crystal, space group, functional, states at the Fermi level [per eV per atom]
Al2Ga3Y3, Cmcm, DFT (r2SCAN), 0.50
BiLa4As2, Cmcm, r2SCAN+rVV10, 0.63
Mn3Sn, Pm-3n, DFT (r2SCAN), 0.63
Al2Ru2Mg, P4/mbm, DFT (r2SCAN), 0.30
Nb, Fddd, DFT (r2SCAN), 1.08
La2Pt3InSn4, P-4m2, DFT (r2SCAN), 0.34
Zn5La6Ca, Cmmm, DFT (r2SCAN), 0.85
InPd6Sb2, P-62m, DFT (r2SCAN), 0.18
LaV2Ge2, I4/mmm, DFT (r2SCAN), 0.60
ordered Hf0.5Ti0.5Ru, Fm-3m, DFT (r2SCAN), 0.16
Bi4InMg5, C2/m, r2SCAN+rVV10, 0.15
LaPt4B, P6/mmm, DFT (r2SCAN), 0.28
Cr5O9, P-1, r2SCAN+U, 0.25
In3ZnCu8, R3m, DFT (r2SCAN), 0.31
Cu8Rh3Sr3, Immm, DFT (r2SCAN), 0.48
Ba4AgGa, P4/mmm, r2SCAN+rVV10, 0.73